DFT results

Formula & Case & Functional & Remark & Quadrupole coupling C_Q of ²H [MHz] & Field-gradient asymmetry η \\
\hline
amorphous Ga-Zn oxide (Ga:Zn = 1:2) & H atom (of a hydroxyl; nearest O at 0.993 and 1.67 Å; its O has Ga at 1.88 Å (which has 4 O), Zn at 1.96 Å (4 O)) at interstitial H (charge +1; as a hydroxyl; nearest metals Zn at 2.4 Å, Ga at 2.4 Å, Zn at 2.5 Å, Zn at 2.7 Å and Ga at 2.9 Å) & r2SCAN meta-GGA & such values missed their lab check, which had only other elements; a learned potential made the glass & 0.207 & 0.11 \\